TaZrNb2W2 (Pmma) | DFT-LDA | average volume per atom 17.8 Å³ per atom
SrPbZrTiO6 (I-4) | GGA-PBE (remark: doubtful) | effective mass of electrons 0.84 mₑ
InGaAl2O6 (R3), substitutional Pb impurity at the In site (PbIn), 1 in 4 | GGA-PBEsol | theoretical widest gap in the density of states around E_F 1.500 eV | theoretical HOMO-LUMO energy gap ΔE_HL 0.000 eV
Zr3N2 (R-3c), Sn substituting for Zr, 16.7% Sn | GGA-PBEsol | density of states N(E) averaged over approximately E_F ± 0.4 eV 0.392 states/eV per atom
HfTi2N3 (P2/m) | GGA-PBE | unit cell dimension a 5.349 Å | b-axis length 3.091 Å | c lattice constant 7.550 Å | lattice parameter β (conventional cell) 90.09 deg
Ga2AlAsSb2, (010) film, about 9 Å thick ({100} on the underlying tetragonal axes), with N for the outermost As | GGA-PBE | E_vac − E_F 4.55 eV
WSiC2 (P6_3mc), neutral W vacancy (VW), 32-atom cell, from the pure elements | PET-OMat-S (machine-learned potential) | formation energy E_f 2.41 eV
YSi2TaO8 (I-4), neutral O vacancy (site 2 of 2), 24-atom cell, from the pure elements | GGA-PBEsol | formation energy E_f 5.50 eV